r2SCAN on HSE06 geometries run on sapphire (aluminum(III) oxide), Co dopant on an Al site (Co_Al), charge +1, spin 1/2, about C3 symmetry, nucleus: O with 4 Al at 1.83 to 1.98 Å, 3.79 Å from the atom with the most spin, mean of 3 alike (remark: in a test radical the isotropic part was over 25% off the all-electron value) finished: isotropic hyperfine parameter a for ¹⁷O = -0.81 MHz, axial component of the ¹⁷O hyperfine tensor, (A∥ − A_iso)/2 = -0.51 MHz
DD-PBE0 on HSE06 geometries run on rutile titanium(IV) oxide (P4₂/mnm), Rh dopant on a Ti site (Rh_Ti), charge +2, spin 3/2, about C2 symmetry, nucleus: O with 1 Rh at 1.95 Å and 2 Ti at 1.96 to 1.99 Å, 1.95 Å from the atom with the most spin, mean of 2 alike (remark: the ground state is unsure) finished: isotropic hyperfine parameter a for ¹⁷O = -1.97 MHz, axial component of the ¹⁷O hyperfine tensor, (A∥ − A_iso)/2 = 3.84 MHz, ¹⁷O quadrupolar coupling constant CQ = -4.00 MHz, site spin magnetisation (Voronoi-cell integration) = 0.123 electrons
r2SCAN on HSE06 geometries run on monoclinic zirconium(IV) oxide (P2₁/c), Ge dopant on a Zr site paired with a N dopant on an O site (Ge_Zr–N_O), charge 0, spin 1/2, on the O site with 3 Zr at a mean 2.09 Å, about C1 symmetry, nucleus: O with 3 Zr at 2.03 to 2.17 Å, 3.01 Å from the atom with the most spin (remark: this charge is never the stable one; in a test radical the isotropic part was over 25% off the all-electron value) finished: isotropic hyperfine parameter a for ¹⁷O = -5.55 MHz, axial component of the ¹⁷O hyperfine tensor, (A∥ − A_iso)/2 = -3.51 MHz
r2SCAN on HSE06 geometries run on C-type yttrium sesquioxide, oxygen–yttrium divacancy (V_O–V_Y), charge -2, spin 1/2, on the Y site with 6 O at a mean 2.28 Å, about C1 symmetry, nucleus: O with 4 Y at 2.25 to 2.30 Å, 6.26 Å from the atom with the most spin (remark: in a test radical the isotropic part was over 25% off the all-electron value) finished: isotropic hyperfine parameter a for ¹⁷O = -10.8 MHz, axial component of the ¹⁷O hyperfine tensor, (A∥ − A_iso)/2 = -1.73 MHz